First-principles data

r2SCAN+rVV10 run on Al2Ge2O7 (No. 15) finished: net magnetic moment = 0.0 μB/atom
DFT (r2SCAN) run on nickel zinc phosphide Ni7ZnP2 (No. 139) finished: net magnetic moment = 0.0 μB/atom
DFT (r2SCAN) run on Dy4Se7 (Pc) (remark: 4f moments left out) finished: net magnetic moment = 0.0 μB/atom
DFT (r2SCAN) run on zinc-blende InSb (F-43m) finished: net magnetic moment = 0.0 μB/atom
r2SCANh run on manganese vanadium oxide MnV2O5 (No. 63) finished: net magnetic moment = 0.0 μB/atom
DFT (r2SCAN) run on Ag3SbS4 (No. 31) finished: net magnetic moment = 0.0 μB/atom
DFT (r2SCAN) run on terbium nickel boride TbNiB4 (No. 139) (remark: 4f moments left out) finished: net magnetic moment = 0.0 μB/atom
DFT (r2SCAN) run on silver zinc gallium selenide AgZnGaSe3 (No. 122) finished: net magnetic moment = 0.0 μB/atom
r2SCAN+rVV10 run on Zn4Si2O7(OH)2·H2O (No. 44) finished: net magnetic moment = 0.0 μB/atom
DFT (r2SCAN) run on manganese titanium vanadium oxide MnTi3V8O28 (No. 148) finished: net magnetic moment = 0.0 μB/atom
DFT (r2SCAN) run on Ba3PdCd3 intermetallic (No. 44) finished: net magnetic moment = 0.0 μB/atom
DFT (r2SCAN) run on Ti4Sb2O11 (No. 15) finished: net magnetic moment = 0.0 μB/atom
DFT (r2SCAN) run on strontium beryllium niobium oxide Sr5BeNb36O96 (No. 6) finished: net magnetic moment = 0.0 μB/atom
DFT (r2SCAN) run on barium indium oxide Ba3In2O6 (No. 139) finished: net magnetic moment = 0.0 μB/atom
DFT (r2SCAN) run on barium cobalt oxide BaCoO3 (No. 12) finished: net magnetic moment = 0.2 μB/atom
hybrid DFT (HSE06) run on tetragonal zircon BiVO4 (No. 141) finished: net magnetic moment = 0.0 μB/atom